First-principles data

Compound  Symmetry  Case  Method  Remark  Result
wurtzite GaN  P63mc  Au on Ga's site, charge +1, 3 unpaired electrons, no free-carrier scattering, 1e20 defects/cm³, 300 K, relaxation-time approximation  HSE06 (partly with r²SCAN force constants) + T-matrix and Boltzmann transport  the same calculation in r2SCAN missed its lab check on dopants that give free carriers; the defect's scattering is probably a little low; leaves out scattering by the defect's spin or reorientation; from a small supercell, whose images affect the defect strongly  50% accumulation frequency of the lattice thermal conductivity 3.0 THz; phonon mean free path at 50% cumulative thermal conductivity 200 nm
reaction CuI* + H* → Cu* + HI* on Al-terminated θ-CuAl2(001)  -  -  harmonic transition-state theory on optB88-vdW//rev-vdW-DF2  the same calculation in rev-vdW-DF2 missed its lab check on barriers; the surface itself rearranges; a lower path, on which other bonds change too, may exist; only an estimate, as no saddle converged  log10 of the backward rate constant in site⁻¹ s⁻¹ at 300 °C and unit coverages 11.6
monoclinic HfO₂  P2₁/c, monoclinic  V(O)-V(Hf), charge -1, spin 1/2, on the O site with 3 Hf at a mean 2.08 Å, about C1 symmetry, nucleus: O with 2 Hf at 1.93 to 1.98 Å, 2.79 Å from the atom with the most spin  r²SCAN on HSE06 geometries  this charge is never the stable one; in a test radical the isotropic part was over 25% off the all-electron value  ¹⁷O isotropic hyperfine coupling constant -14.1 MHz; b(¹⁷O) in A∥ = a + 2b -8.09 MHz
Ru(CH3C(O)CHC(CH2)O)(acac)(CO)2 adsorbed on Ru(0001) precovered with 15.7 Si per nm²  -  1.59 nm² cell, acac: acetylacetonate  optB88-vdW//rev-vdW-DF2  the same calculation in rev-vdW-DF2 missed its lab check on clean surfaces; an adsorbed state may be short-lived; the search may have missed a lower arrangement of the layer  ΔE_form (ref. Ru(s), CH₄(g), H₂O(g), H₂(g)) 10.93 eV; E_ads − E_ads(clean surface), positive if weaker 0.88 eV
the asymmetric 43.2° grain boundary (5 -8 4)/(-10 -2 1) (Σ35) in fluorite NiSi2  -  -  r2SCAN meta-GGA  -  site-to-nucleus distance of the largest interstitial site 2.46 Å
reduced-density amorphous InGaZnO₄ (ρ = 4.75 g cm⁻³)  -  O atom (bonded to 2 In and 1 Zn; 3.42 Å from the defect) at an O vacancy holding one H (charge +1; as H on metal; the missing O was bonded to 2 In and 1 Ga; nearest metals Ga at 1.7 Å, In at 2.1 Å, Zn at 3.3 Å, In at 3.4 Å and In at 3.6 Å)  r2SCAN meta-GGA  not checked against measurements; a learned potential made the glass; includes a lasting rearrangement of the glass; without the cell's charged background, about 0.2 eV higher per unit of positive charge; with the core hole its sign may differ  O 1s binding energy shift without final-state effects, relative to the O average in the defect-free film -0.01 eV; ΔE_B(O 1s, initial state) with respect to the same site in the defect-free cell 0.37 eV
amorphous Si₃N₄ with 4.3×10¹⁴ cm⁻² NH₂ and 4.3×10¹⁴ cm⁻² NH  -  reaction N-H* + TaCl5 → N-TaCl4* + HCl, 1.16 nm² cell, gas at 10 Pa  transition-state theory on r²SCAN+rVV10  this method missed its lab check on sticking probabilities; its edge-sharing tetrahedra may be unusually reactive; one patch of a glass that a learned potential made; the adsorbed by-product has given its proton to another atom; the slab has a lower form  log10 of the backward rate constant (s⁻¹) at 250 °C 8.8
W substituting for one Si atom at a depth of 0.4 Å in Si-terminated TaSi₂(101̄2)  -  -  rev-vdW-DF2  -  z(W) − z(top atoms of clean surface) -0.18 Å; off-site displacement of W 0.24 Å; W–Si nearest-neighbour distance 2.56 Å; W–Ta nearest-neighbour distance 2.66 Å; net Bader charge of W -0.19 e; largest atomic displacement in the host lattice 0.48 Å
a-SiO₂ carrying 1.4 free OH nm⁻²  -  reaction Si* + Hacac(g) → Si(acac)* + H* (on O) at a top Si atom (originally bonded to 4 O), 1.45 nm² cell  ωB97M-V//r²SCAN+rVV10  not checked against measurements; one patch of a glass that a learned potential made; the site is in a strained three-membered ring; the surface is metastable, as it has a lower form  ΔE_uptake of the ligand -1.59 eV
otherwise adsorbate-free Si(001)-(2×1)  -  reaction GeH2* → GeH* + H* (decomposition of an adsorbed fragment; the group's H moves to a surface Si atom that is two bonds from its site) bridging the two atoms of one dimer (Si and Si), 2.36 nm² cell  r²SCAN+rVV10  -  zero-point energy difference between transition state and initial state -0.10 eV
beta-Ga₂O₃  -  Ag(Ga), on the Ga site with 6 O neighbours at a mean 2.00 Å, net spin 0 μB at charge +2 and 1 μB at charge +1  HSE06 hybrid DFT  -  charge-state transition level (+2/+1) referenced to the VBM 0.35 eV; charge-state transition level (+2/+1) under the CBM 3.86 eV
HfMo₂  Fd3̄m, cubic  -  r²SCAN+SOC  not checked against measurements  product of bulk resistivity and electron mean free path, ρ₀λ, for constant mean free path 12.2 ×10⁻¹⁶ Ω m²
borophosphosilicate glass (BPSG) with 3 B and 2 P atoms per 14 Si atoms (Si₂₈B₆P₄O₇₅ cell)  -  one triplet O2 molecule, at one cell's bottleneck, in a ring of 7 Si, 1 B, 3 P and 11 O atoms, centred 2.42 Å from the nearest atom of the undisturbed glass, closest contact O to O 2.57 Å  r²SCAN on r²SCAN+rVV10 geometries  not checked against measurements; the glass is a bond-switching model; the search can miss sites where the gas takes an electron or reacts  activation energy for permeation, from the gas phase to the top of the easiest path through the glass 0.52 eV; E_TS − E_min for diffusion (TS: highest point of the easiest path through the glass, min: lowest-energy site) 0.62 eV
gas-phase reaction HiPr-amd → CH3CH(CH3)NHC(CH3)NCHCH3 + CH3  -  HiPr-amd: N,N'-diisopropylacetamidine  r²SCAN-D4//PBE0-D3(BJ)  not checked against measurements  Δ_rH(298 K) 272.6 kJ mol⁻¹
NH₂/NH₃-terminated AlN(0001) (3:1 ratio, all topmost Al sites occupied)  -  etch step *Al + *NH2 + HF(g) + HF(g) → *Al-F + HF(g) + NH3(g) (HF turning NH2 into NH3, with a second HF as the proton's relay), 1.00 nm² cell  r²SCAN+rVV10  not checked against measurements; includes a rearrangement after desorption; the polar slab has an unscreened field  product desorption energy (total for both gas molecules) -1.01 eV
MoSi₂  -  ledge along [11̄1] on the (110)-oriented surface, C11b structure, unreconstructed, one layer high, from the vicinal (2 1 -1) surface with terraces 5.9 Å wide, third lowest-energy edge termination in PBEsol at midway chemical potentials, whose least coordinated atom is Mo with 5 neighbours, with 1 fewer Si atom per period than the crystal and its terraces would have, for the Mo atom with 5 neighbours within 3.13 Å  DFT (PBEsol)  -  atomic shift from the bulk-truncated position perpendicular to the vicinal plane (positive toward the vacuum) -0.16 Å; average bond length change relative to bulk -3.8 %; ε_d − E_F (occupied states only) -1.91 eV
P63mc ZnO containing 2.6×10²¹ cm⁻³ of H_O substitutional defects (6.25% of O sites)  -  periodic array of neutral dopants, at the undoped r2SCAN lattice, site symmetry 3m, no spin-orbit coupling  HSE06 on r²SCAN geometries  this method missed its lab check; another form is close in energy, and other methods may prefer it  computed energy gap change of the dopant-free host with an equal number of excess electrons in a homogeneous neutralizing background -0.273 eV; optical band gap widening (undoped host, same electron concentration, jellium background) 1.819 eV; electron effective mass from the plasma frequency (undoped host in jellium, same n) 0.531 m0; unscreened ħω_p (undoped host, same electron count, jellium background) 2.62 eV
10-cation-layer rutile (P42/mnm) TiO₂(001) slab in vacuum  -  2×2 cell, with 4 H2O taken up on each face per 84 Å² cell  r²SCAN+rVV10  not checked against measurements  mean bond distance from surface O to its 2 nearest-neighbor cations 1.82 Å; average net atomic charge (Bader) of surface oxygen with 2 cation neighbors -1.08 e; mean surface M–(μ_1-OH) distance 1.88 Å; average q_Bader of surface OH bound to 1 cation -0.60 e; average bond length of surface OH bridging 2 metal atoms 2.02 Å; mean net Bader charge of OH bridging 2 cations at the surface -0.64 e
Sn on Ta's site in amorphous Ta75Si25  -  mean over sites  r2SCAN meta-GGA  not checked against measurements; a learned potential made the glass  formation energy of the substitutional atom, bulk Sn and Ta references 1.16 eV
the reaction [RhCl(CO)2]2(g) + SiHCl3(g) + 2 H2(g) → Rh2Si(s) + 4 CO(g) + 5 HCl(g)  -  -  CCSD(T) with measured sublimation enthalpies and rev-vdW-DF2's formation energy of the solid  -  Δ_rH(298 K) 1.74 eV
O vacancy near the amorphous HfO₂/amorphous Al₂O₃ interface  -  0.1 Å into the amorphous Al2O3 from interface 1, total charge 0, reaction: the O vacancy + H2 → 2 H on its cations  HISS  one path at one site in one model; may include a change elsewhere in the stack; not checked against measurements  final-state energy relative to the isolated neutral site and gas-phase H₂ -1.79 eV
Sb in place of one Al atom in the top plane of the Al/Ni-terminated NiAl(110) surface  -  -  rev-vdW-DF2  -  z(Sb) − z(top atoms of clean surface) 0.46 Å; off-site displacement of Sb 0.46 Å; Sb–Ni nearest-neighbour distance 2.60 Å; Sb–Al nearest-neighbour distance 2.98 Å; net Bader charge of Sb 0.02 e; largest atomic displacement in the host lattice 0.07 Å
Si + Sc system (two neutral atoms in free space)  -  lowest electronic state found, spin-unrestricted  scalar-relativistic r²SCAN  -  net number of unpaired electrons at 0.15 Å 3; net number of unpaired electrons at 0.2 Å 3; net number of unpaired electrons at 0.25 Å 3; net number of unpaired electrons at 0.3 Å 3; net number of unpaired electrons at 0.35 Å 1; net number of unpaired electrons at 0.4 Å 1
diffusion of the Co self-interstitial along the coincidence interface of B20 CoSi(001) with Ru(0001)  -  matched at 5:15 surface cells, rotated by 11.6°, Ru strained by 2.5% and -1.4%  DFT (PBEsol)  the same calculation in r2SCAN missed its lab check; an idealized interface; the defect's lowest form includes an antisite, and might come apart; not relaxed in its magnetic state; the interface was relaxed in a higher electronic state  diffusion barrier along [100] 1.53 eV; diffusion barrier along [010] 1.53 eV; minimum migration barrier over directions, relative to the bulk value 0.24 eV; migration barrier in the easiest direction minus the bulk's, plus the segregation energy -2.57 eV
CH₃NCH₂* on Al-terminated Al₃Ta(110)  -  -  rev-vdW-DF2  this method missed its lab check  adsorption energy (negative values indicate binding) -1.58 eV; formation energy referenced to gas-phase CH₄, NH₃ and H₂ 1.53 eV
Cl(ads) on Ir(111)  -  -  detailed balance with unit sticking on r²SCAN+rVV10//rev-vdW-DF2  the same calculation in rev-vdW-DF2 missed its lab check on binding energies  desorption rate constant at 200 °C, log10(k/s⁻¹) -21.4; desorption rate constant at 300 °C, log10(k/s⁻¹) -15.1; desorption rate constant at 400 °C, log10(k/s⁻¹) -10.8
a-Al₂O₃ slab with 7.2 surface OH per nm²  -  reaction [C6H4N3]* + MoCl5 → Cl* + [C6H4N3]MoCl4 at a full inhibitor layer of benzotriazole (bound by benzotriazole + OH* → C6H4N3* + H2O; 3.6 per nm²), 1.11 nm² cell, gas at 10 Pa  transition-state theory on HSE06-D3(BJ)//r²SCAN+rVV10  not checked against measurements; from a constrained structure, not a true saddle; one patch of a glass that a learned potential made; the slab has a lower form; with estimated vibrations  E_a(from adsorbed state, 400 °C) in the Arrhenius rate law 2.56 eV; log10 of the forward rate constant from the adsorbed state (s⁻¹) at 400 °C -8.8; log10 γ (γ = reaction probability per collision) at 400 °C -20.3
bare Mo(110)  -  reaction Mo(NMe2)4 → C8H23MoN4* + H* (by C-H scission; Mo(NMe2)4 = tetrakis(dimethylamido)molybdenum) at a full inhibitor layer of aniline (bound by aniline → C6H6N* + ½ H2; 2.6 per nm²), less one molecule per cell,, 1.54 nm² cell, gas at 10 Pa  transition-state theory on r²SCAN+rVV10  not checked against measurements; its electronic state is in doubt; with estimated vibrations  log10 of the attempt frequency for reaction from the adsorbed state in s⁻¹ at 250 °C 9.4; log10 of the forward rate constant from the adsorbed state (s⁻¹) at 250 °C 4.9
a 3-layer stack of BN in Ab Ca Ab stacking  -  sites lettered from the bottom, anions in capitals  HSE06 on r²SCAN+rVV10 geometries  not checked against measurements  wavefunction weight on layer 2 from the bottom at the conduction band edge E_c 44 %; wavefunction weight on layer 3 from the bottom at the conduction band edge E_c 28 %
unsupported 4-cation-layer Hf₀.₅Zr₀.₅O₂ (001) slab cleaved from the monoclinic P21/c phase  -  Hf and Zr in alternate planes, in-plane lattice relaxed, with areas as cut, bare  one-shot HSE06 on r²SCAN+rVV10 orbitals and geometries  not checked against measurements  energy of the uncleaved crystal above the bulk monoclinic phase (space group P21/c) 0.1 meV per cation
Al₃Sc  Pm3̄m, cubic  freestanding 0.61 nm (100) film, 3 atomic layers, both faces Al-terminated, with 6 H atoms/nm² adsorbed in an ordered layer on the top face, 300 K, current along [010]  r2SCAN meta-GGA  not checked against measurements  Sharvin conductance per width G_Sh/W at a Fermi-level offset of -0.2 eV 5.61 G₀/nm; Sharvin conductance per width G_Sh/W at a Fermi-level offset of -0.1 eV 5.42 G₀/nm; Sharvin conductance per width G_Sh/W at a Fermi-level offset of +0.1 eV 5.08 G₀/nm; Sharvin conductance per width G_Sh/W at a Fermi-level offset of +0.2 eV 4.79 G₀/nm
HfO₂/SiO₂/Si(110)  -  O atom (bonded to 1 Si at 1.63 Å and 2 Hf at 2.20 to 2.26 Å; 2.9 Å from the defect's centre; 0.4 Å into the amorphous SiO2 from the SiO2/HfO2 interface nearest the channel's lower face) at interstitial O (charge -2; 0.8 Å into the amorphous HfO2 from the SiO2/HfO2 interface nearest the channel's lower face) in a stack  HSE06 ΔSCF  atoms' shifts narrowly missed their lab check; one small model of the interface; includes a wider rearrangement of the stack  shift in the oxygen 1s binding energy from its average in the interior of the amorphous SiO₂ on the channel's upper face in the structure without the defect -1.27 eV